Simulation summary

| Compound | Space group | Functional | Remark | Result |
|---|---|---|---|---|
| orthorhombic Au₃SnBiSb | Cmcm | HISS | doubtful: the cell and its end members may not have kept one structure | formation energy referenced to the I4/mmm phases of Au₃SnSb₂ and Au₃SnBi₂ 2.247 meV/atom |
| monoclinic Zr₂TaCN | C2 | DFT-LDA | - | heat of formation -1.2 eV per atom |